{"formula": "gas-phase dissociative electron attachment e⁻ + YCp2(SH) → YCp(SH) + Cp⁻", "xc": "PBE0-D3(BJ)//ωB97X-D3(BJ)", "remark": "not checked against measurements", "thermodynamic threshold energy at 0 K [eV]": 2.81}
{"formula": "gas-phase ion-pair formation e⁻ + Y(iPr-fmd)3 → Y(iPr-fmd)2⁺ + iPr-fmd⁻ + e⁻", "case": "iPr-fmd: N,N'-diisopropylformamidinato", "xc": "ωB97M-V//ωB97X-D3(BJ)", "remark": "not checked against measurements", "thermodynamic threshold energy at 0 K [eV]": 7.37}